DFT results

| Formula | Space group | Functional | ρ(300 K) [μΩ cm] |
|---|---|---|---|
| tetragonal Cu3Pd | I4/mmm | r²SCAN | 2.2 |